| crystal | symmetry | system | theory | remark | result |
|---|---|---|---|---|---|
| cubic SrTiO₃ (Pm-3m) with F/(F+O) = 1.23% (6.2×10²⁰ cm⁻³) | - | neutral dopants in a periodic supercell, undoped r2SCAN lattice parameters, without SOC | TASK on r2SCAN geometries | not checked against measurements; forms that distort the whole host were lower | energy shift upon doping of the lowest component of the split valence band maximum -0.207 eV; spectral weight w of the lowest-lying state split from the VB edge 12 %; change in energy with doping of the next-to-lowest level arising from valence band edge splitting -0.016 eV; weight of the second-lowest split VBM level in the spectral function 87 % |
| HfSiO4 | I41/amd | Ge on Hf's site, net spin 0 μB at charge 0 and 1 μB at charge -1 | r2SCAN | one charge is never the lowest (negative U); this method missed its lab check | acceptor ionization energy (0/−) 3.21 eV; (0/−) charge transition level below the CBM 2.78 eV |
| interstitial O near the interface of amorphous SiO2 on amorphous InGaZnO4 | - | 1.8 Å into the amorphous InGaZnO4 from interface 1, bonded to 1 In + 1 Si + 1 Zn at charge +2, bonded to 1 In + 1 Si + 1 Zn at charge -2 | TASK | one site in one model; shallow levels aren't counted; includes a wider rearrangement of the stack; the defect moves or rebonds away from this site; its depth differs with its charge | equilibrium trap charge state with E_F at E_v of a-InGaZnO₄ 2 e; q at E_F = E_CBM of amorphous InGaZnO₄ -2 e |
| dried amorphous SiO2, with strained, exposed Si and 1.4 free OH per nm² | - | C atom (bonded to H, 2 C and Ru, and to Si of the surface) of intact adsorbed (benzene)(1,3-cyclohexadiene)ruthenium, coverage 0.69 per nm² | r2SCAN on r2SCAN+rVV10 geometries | one small patch, and a learned potential made the glass; the surface is metastable, as it has a lower form | ground-state q_Bader(C) -0.53 e; QTAIM charge of C in the presence of the core hole, including the hole's charge -1.22 e; core-hole-induced increase in the adsorbate's Bader electron count (overestimates CT) 0.16 |
| GaSe/HfSSe van der Waals heterostructure with GaSe below and HfSSe above, AbbA BcA stacked, HfSSe sequence S-Hf-Se from the bottom | - | stacking sequence read from the bottom up, capital letters denote anions, lattice-matched by strain | rev-vdW-DF2 | not checked against measurements | potential step ΔV (upper minus lower vacuum) -55.9 mV; ω_shear (rigid layers) 13.4 1/cm; wavenumber of the rigid-layer breathing mode 27.5 1/cm |
| aqueous F⁻-assisted H₂O₂ oxidation of the Si-Si bond of SiF₃-SiH₃, a cluster model for silicon | - | 3 additional explicit waters, 1 M preassociated etchant, alternative (not the lowest) path, multistep oxidation | ωB97M-V/C-PCM//B3LYP-D4 | this method missed its lab check | free energy of activation ΔG_act (25 °C, max. rise from reactants or any prior minimum) 38.7 kJ mol⁻¹ |
| clean θ-TaN(0001) (Ta-terminated) | - | ordered monolayer of the phosphonic acid C4H11O3P (R-PO(OH)2 → RPO3H* + ½ H2, R = butyl), packing density 3.36 molecules/nm², 1 per supercell | rev-vdW-DF2 | not checked against measurements; the uncoated surface has a lower, rebuilt form; a packing that reacted further is lower, so the layer may not last | average reaction energy per adsorbate (uncoated surface and gas as reference, negative = favourable) -3.23 eV; reaction energy per unit area relative to the uncoated surface and gas-phase molecules (negative = favorable) -10.9 eV/nm² |
| rhombohedral LaAlO₃ | R-3c | silicon-nitrogen pair (Si_Al–N_O), charge 0, C1 symmetry, local vibrational mode: the only one, mainly a stretch of Si-N | r2SCAN | its lab check passed, but had no case like this | harmonic wavenumber 855 1/cm; harmonic frequency with the defect's ²⁸Si replaced by ³⁰Si 853 1/cm; harmonic LVM frequency (defect nitrogen as ¹⁵N instead of ¹⁴N) 834 1/cm |
| the gas-phase protolysis Ta(OH)2Cl3 + H2O → Ta(OH)3Cl2 + HCl | - | - | transition-state theory with Eckart tunneling on CCSD(T)//ωB97X-D3(BJ) | the same calculation in ωB97M-V missed its lab check on rates; its basis overbinds saddles with such heavy atoms, so the barrier is probably too low | log₁₀[k_∞(100 °C)/(cm³ molec⁻¹ s⁻¹)] -14.4; log₁₀[k_∞(200 °C)/(cm³ molec⁻¹ s⁻¹)] -14.2; log₁₀[k_∞(300 °C)/(cm³ molec⁻¹ s⁻¹)] -14.1; log₁₀[k_∞(400 °C)/(cm³ molec⁻¹ s⁻¹)] -13.9 |
| diamond cubic Si | - | vanadium interstitial paired with substitutional gold, charge-state-specific ground-state geometry | DD-r2SCAN | the spin is unsure | relaxation volume in charge state +1 with the Fermi level at the valence band maximum 10.1 Å^3; relaxation volume for q = +1, E_F at the CBM 7.4 Å^3; minimum dE_f/dε over defect orientations for biaxial tensile strain in the (001) plane, q = +1, E_F at the VBM -127 meV/%; max. slope of formation energy vs. (001) biaxial tensile strain across orientational variants of the defect, q = +1, E_F = VBM 17 meV/%; rate of change of the formation energy with uniaxial-stress tensile strain along [110], q = +1, Fermi energy at the valence band edge, lowest value over orientations -59 meV/%; max. dE_f/dε over orientations (uniaxial stress ∥ [110], tensile ε > 0, q = +1, E_F = E_VBM) 8 meV/% |
| a-InGaO (In:Ga = 1:1) | - | O atom (bonded to 1 In and 3 Ga at 1.97 to 2.51 Å), pristine, quenched model 8 | r2SCAN with semicore states | such values missed their lab check; a learned potential made the glass | ¹⁷O quadrupole coupling constant (C_Q) 3.98 MHz |
| TiSi₂ | Cmcm | vacancy-mediated scandium diffusion, substituting for Ti, with an Ti vacancy partner, cell setting a < c < b | r2SCAN | this method missed its lab check; an upper bound | diffusion activation energy at constant vacancy concentration 5.24 eV |
| an α-In2Se3-type monolayer of Ga2S2Se (S-Ga-Se-Ga-S from the bottom) | - | in a form with both metals fourfold, on the polar form's lattice | r2SCAN | not checked against measurements | energy relative to the polar form 54.78 meV per 5-atom cell |
| Ti5Si3 | P63/mcm | Be on Ti's site, the lowest of the inequivalent sites, rich limits set by the pure elements or spontaneous vacancies, ignoring other compounds | r2SCAN | not checked against measurements | Be impurity formation energy in the Ti-rich limit, referenced to bulk Be 1.87 eV; Be impurity formation energy in the Si-rich limit, referenced to bulk Be 0.56 eV |
| a free-standing (-201) film of 6 cation layers cut from β (C2/m) Ga2O3 | - | indexed on a 12.2 × 3.0 × 5.8 Å cell, 2×1 cell, with 1 × (O replaced by 2 Cl) on each face per 45 Å² cell | one-shot HSE06 on r2SCAN+rVV10 orbitals and geometries | this method missed its lab check; the k-mesh can miss a band edge | E_vac − E_VBM(bulk) averaged over both surfaces 9.79 eV |
| 5-atom Fe cluster on the β-Si₃N₄(10-10) surface with NH₂ and NH groups at 4.5 and 4.5 per nm², respectively | - | most stable configuration found, no reaction with the surface | rev-vdW-DF2 | the same calculation in r2SCAN+rVV10 missed its lab check; may include a change of the surface itself; a cluster changed between flat and heaped in this method; the flat form isn't level | energy per atom relative to the bulk metal 1.99 eV; energy released per atom on forming the adsorbed cluster from free gas-phase atoms (positive if exothermic) 3.04 eV |